two-layer pseudowollastonite (CaSiO3) (C2/c), -1.2% uniaxial strain along [001] / M06-SX / calculated Eg (direct): 6.855 eV
CsMg2Cd2Bi3 (#99) / DFT-PBEsol / ΔHf: -0.24 eV atom⁻¹
ordered Sn0.5Ge0.5O2 (#47), +4.5% strain applied along the [100] axis / DD-r2SCANH / calculated Eg (direct): 3.432 eV
MgZn3Se3Te (R3m) / DFT-PBEsol (remark: without LO-TO splitting) / highest optical phonon frequency at Γ: 287 1/cm
BaAgZn6 (#123) / DFT-r2SCAN / calculated band gap: 0.00 eV
MgScZr2C (#123) / PET-OMAD-S (machine-learned potential) / ΔHf: -0.38 eV atom⁻¹
YSc2In2N5 (#8) / optB88-vdW / hole effective mass (harmonic mean over directions): 0.535 mₑ
Zn2SnSiAs4 (I-42m), +1.6% biaxial strain in the (001) plane / DFT-r2SCAN / V/N: 23.6 Å³/atom
anti-NiAs-type RhB / PET-OMat-S (machine-learned potential) / V/N: 10.2 Å³/atom
FePd2Cu (#123), -1.5% strain applied along the [001] axis / MACE-MPA-0 (machine-learned potential) / frequency of the lowest Γ-point optical mode (negative values denote imaginary frequencies): 105.5 1/cm
MgGeP2O8 (#12) / MGGAC (remark: doubtful) / hole effective mass (harmonic mean over directions): 1.887 mₑ
HfZrMoCu (#99) / DFT-r2SCAN / density ρ: 10.04 g cm⁻³ / mean nearest-neighbor separation: 2.836 Å / lattice constant a: 3.350 Å / c-axis length: 6.330 Å / mean distance between the copper site and the 14 closest atoms: 3.044 Å
Hf2TaNbS4Se4 (#12) / rVV10 / V/N: 22.7 Å³/atom
MgZr2C (#160), in the MgTi2C lattice / optB86b-vdW / calculated band gap: 0.00 eV
Hf2CN4 (P-3m1) / PET-MAD-S 1.6 (machine-learned potential) / G_VRH: 39.57 GPa / polycrystalline Young's modulus (Hill): 110.5 GPa / stiffness matrix element C11: 233.7 GPa / stiffness matrix element C12: 162.6 GPa / stiffness matrix element C13: 110.4 GPa / stiffness matrix element C33: 362.3 GPa
CdAu2Al (#8) / PET-OMAD-S (machine-learned potential) / G_VRH: 18.40 GPa / polycrystalline Young's modulus (Hill): 52.25 GPa / Poisson's ratio (Hill): 0.420 / longitudinal acoustic velocity (polycrystalline average): 3.231 km/s / polycrystalline transverse sound velocity: 1.202 km/s / ΘD (elastic): 156.8 K